Computed values

r2SCAN run on Bi2MnPtO8 (space group Cmmm) finished: main component V_zz of the EFG tensor at Bi = 8.36 ×10²¹ V/m², quadrupole asymmetry parameter for bismuth = 0.10, abs(C_Q) for Bi = 85.3 MHz, max. NQR freq. (Bi) = 14.2 MHz, main component V_zz of the EFG tensor at Mn = 3.19 ×10²¹ V/m², quadrupole asymmetry parameter for manganese = 0.25
r2SCAN run on C3NbZr2 (space group Pnma, No. 62) finished: shear modulus μ = 192 GPa, modulus of elasticity in tension = 461 GPa, Poisson's ratio = 0.20, mass per unit volume = 6.95 g/cc, bulk modulus B = 257 GPa, universal anisotropy index A^U = 0.03